Q: What does MACE-MPA-0 (machine-learned potential) give for WTiSi2 (Imm2)?
A: The formation energy per atom is -0.3 eV/atom.

Q: What does DFT (PBE) give for orthorhombic NbTa<sub>2</sub>N<sub>3</sub> (Amm2, no. 38) (remark: doubtful: it includes the strain energy of another functional's geometry)?
A: The formation energy per atom is -1.2 eV/atom.

Q: What does MACE-MPA-0 (machine-learned potential) give for CuSnO2 (P4mm) (remark: doubtful: it includes the strain energy of another functional's geometry)?
A: The formation energy per atom is -0.9 eV/atom.

Q: What does revPBE give for orthorhombic AlScN<sub>2</sub> (Pmmn, no. 59) (remark: doubtful: it includes the strain energy of another functional's geometry)?
A: The formation energy per atom is -1.3 eV/atom.